At the PBEsol ΔSCF on r²SCAN+rVV10 geometries level, a surface Hf atom (bonded to 7 O; 2.6 Å below the adsorbate-free surface's top heavy atom) beside intact adsorbed Sn(NMe2)4 on a-HfO2 with OH coverage of 6.7 nm⁻² (coverage 0.84 per nm²) (remark: its lab check passed, but had no case like this; one small patch, and a learned potential made the glass; its calibration, in a metal, may not carry over; at best metastable, as a reacted form is lower; a bond of the surface opens; less sure for a transition metal in a compound) shows a core-level Hf 4f7/2 binding energy (from the vacuum level of the adsorbate-free surface, calibrated to one measured line) of 20.69 eV.